Simulation summary

| crystal | case | method | remark | result |
|---|---|---|---|---|
| a-SiOₓ (x = 1.75, Si₄₀O₇₀ model) | reaction Si-Si + HCl → Si-Cl + H-Si of one molecule with one Si-Si bond, at one 2.35 Å bond picked for a low transition state, with the attacked Si bonded to 3 O and 1 Si, and the leaving Si to 3 O and 1 Si at angles of 102°, 103° and 132° to the bond, at the transition state | r2SCAN+rVV10 | the glass is a bond-switching model; the highest of 2 saddles | imaginary normal-mode frequency with the remainder of the glass matrix immobilized 703 cm-1; distance between the attacked and leaving Si atoms 2.65 Å; Si–Cl distance (attacked atom to the molecule's Cl) 3.43 Å; separation of the migrating hydrogen from the molecule-derived chlorine 1.81 Å; d(Si_leaving–H_transferred) 1.63 Å |
| amorphous LaAlO3 | reaction La-O + H2 → La-H + H-O of one molecule with one La-O bond, at one 2.68 Å bond picked as typical, with the attacked La bonded to 6 O, and the leaving O to 1 Al and 3 La at angles of 92°, 100° and 141° to the bond, at the transition state | r2SCAN+rVV10 | a learned potential made the glass; other bonds change too; the attacked bond doesn't fully break | imaginary normal-mode frequency with the remainder of the glass matrix immobilized 418 cm-1; separation between the La under attack and the departing O 2.88 Å; La–H distance (attacked atom to the molecule's attacking atom) 2.34 Å; attacking hydrogen–transferred hydrogen separation 1.54 Å; d(O_leaving–H_transferred) 1.00 Å |
| phosphosilicate glass with one P to eight Si (modelled as Si32P4O74) | reaction P=O + H2 → P(H)-OH of one molecule with one P=O bond, at one 1.45 Å bond picked as typical, with the attacked P bonded to O at 1.45, O at 1.57, O at 1.57 and O at 1.58 Å, and the double bond's O to 1 P, at the transition state | r2SCAN+rVV10 | the glass is a bond-switching model | imaginary normal-mode frequency with the remainder of the glass matrix immobilized 1526 cm-1; distance from the attacked P to the double bond's O 1.54 Å; P–H distance (attacked atom to the molecule's attacking atom) 1.77 Å; attacking hydrogen–transferred hydrogen separation 1.05 Å; d(O–H) between the double bond's O and the transferred H 1.23 Å |
| GeSe glass | reaction Ge-Se + CH3OH → Ge-OCH3 + H-Se of one molecule with one Ge-Se bond, at one 2.41 Å bond picked for a low transition state and for a low product, with the attacked Ge bonded to 1 Se and 3 Ge, and the leaving Se to 2 Ge at an angle of 113° to the bond, at the transition state | r2SCAN+rVV10 | a learned potential made the glass; the attacked bond doesn't fully break | imaginary normal-mode frequency with the remainder of the glass matrix immobilized 623 cm-1; separation between the Ge under attack and the departing Se 2.60 Å; Ge–O distance (attacked atom to the molecule's O) 1.92 Å; separation of the migrating hydrogen from the molecule-derived oxygen 1.58 Å; d(Se_leaving–H_transferred) 1.56 Å |
| HfSiO₄ glass | reaction Si-O + HBr → Si-Br + H-O of one molecule with one Si-O bond, at one 1.6 Å bond picked for a low transition state and for a low product, with the attacked Si bonded to 4 O, and the leaving O to 2 Si at an angle of 130° to the bond, at the transition state | r2SCAN+rVV10 | a learned potential made the glass; other bonds change too; the highest of 2 saddles; the attacked bond doesn't fully break; a higher saddle may lie on the way | imaginary normal-mode frequency with the remainder of the glass matrix immobilized 235 cm-1; separation between the Si under attack and the departing O 1.63 Å; Si–Br distance (attacked atom to the molecule's Br) 3.36 Å; separation of the migrating hydrogen from the molecule-derived bromine 1.47 Å; d(O_leaving–H_transferred) 1.60 Å |
| amorphous silicon oxycarbide with 9% C and no H (modelled as Si42C10O64) | reaction Si-C + CH3OH → Si-OCH3 + H-C of one molecule with one Si-C bond, at one 1.93 Å bond picked as typical, with the attacked Si bonded to 2 O and 2 C, and the leaving C to 4 Si at angles of 109°, 113° and 117° to the bond, at the transition state | r2SCAN+rVV10 | the glass is a bond-switching model | imaginary normal-mode frequency with the remainder of the glass matrix immobilized 1387 cm-1; separation between the Si under attack and the departing C 2.12 Å; Si–O distance (attacked atom to the molecule's O) 1.75 Å; separation of the migrating hydrogen from the molecule-derived oxygen 1.22 Å; d(C_leaving–H_transferred) 1.53 Å |
| BPSG with an atomic ratio B:P:Si = 3:2:14 (modeled as Si₂₈B₆P₄O₇₅) | reaction P=O + HCl → P(Cl)-OH of one molecule with one P=O bond, at one 1.45 Å bond picked as typical, with the attacked P bonded to O at 1.45, O at 1.57, O at 1.57 and O at 1.58 Å, and the double bond's O to 1 P, at the transition state | r2SCAN+rVV10 | the glass is a bond-switching model | imaginary normal-mode frequency with the remainder of the glass matrix immobilized 18 cm-1; distance from the attacked P to the double bond's O 1.62 Å; P–Cl distance (attacked atom to the molecule's Cl) 2.18 Å; separation of the migrating hydrogen from the molecule-derived chlorine 2.28 Å; d(O–H) between the double bond's O and the transferred H 0.97 Å |
| a-SiOₓ (x = 1.5, Si₄₄O₆₆ model) | reaction Si-Si + H2 → Si-H + H-Si of one molecule with one Si-Si bond, at one 2.41 Å bond picked as typical, with the attacked Si bonded to 4 Si, and the leaving Si to 2 O and 2 Si at angles of 102°, 110° and 118° to the bond, at the transition state | r2SCAN+rVV10 | the glass is a bond-switching model; other bonds change too | imaginary normal-mode frequency with the remainder of the glass matrix immobilized 740 cm-1; distance between the attacked and leaving Si atoms 2.86 Å; Si–H distance (attacked atom to the molecule's attacking atom) 1.72 Å; attacking hydrogen–transferred hydrogen separation 1.20 Å; d(Si_leaving–H_transferred) 1.64 Å |